Si(001)-2×1 with all other surface sites capped by H, band of the wag of BH2 bonded to two Si (one mode per cell) at the reacting site after the step B2H6(g) → BH3* + BH3(g) (at the two atoms of one dimer (bare Si and bare Si)), 2.4 nm² cell / r2SCAN+rVV10 (remark: not checked against measurements; this method's intensities are noisy on Si and Ge, and weak ones by twofold or more; the product may have lower forms) / per-cell infrared absorption intensity for light polarized normal to the surface 2.8 km/mol